Computed values

| crystal | theory | remark | reaction energy with each species adsorbed separately [eV] |
|---|---|---|---|
| the reaction Rh(CH2CHCH2)(CO)2* → Rh(CH2CHCH2)(CO)* + CO* on Rh(100) | rev-vdW-DF2 | this method puts whole depositions too far uphill | -0.24 |